* an extra Ag atom in phosphosilicate glass with one P to eight Si, charge +2, mean over cells' lowest sites: r2SCAN (remark: this method missed its lab check; the glass is a bond-switching model; charge or spin leaves the guest in some cells) NN distance around Ag 2.11 Å
* interstitial Ag in amorphous Ta2O5, charge +2, mean over cells' lowest sites: r2SCAN (remark: this method missed its lab check; a learned potential made the glass) NN distance around Ag 2.10 Å